[DFT-HSE06] VInSr₂O₆ [Fm-3m]: calculated minimum vertical gap between the valence and conduction bands = 3.18 eV, calculated energy gap including spin-orbit interaction = 3.09 eV
[DFT-HSE06] Si₂As₂O₇ [P-1]: calculated minimum vertical gap between the valence and conduction bands = 6.02 eV, calculated energy gap including spin-orbit interaction = 6.01 eV
[DFT-HSE06] SnIn₂BaBr₆ [R3]: calculated minimum vertical gap between the valence and conduction bands = 2.98 eV, calculated energy gap including spin-orbit interaction = 2.93 eV, calculated min. direct gap (incl. SOC) = 2.93 eV
[r2SCAN+rVV10] SnSr₂AsP [P2₁/m]: calculated minimum vertical gap between the valence and conduction bands = 0.82 eV, calculated energy gap including spin-orbit interaction = 0.54 eV